{"compound": "TiCoH4", "space_group": "P4/mmm", "method": "r2SCAN meta-GGA", "total magnetic moment per atom [Bohr magnetons per atom]": 0.1}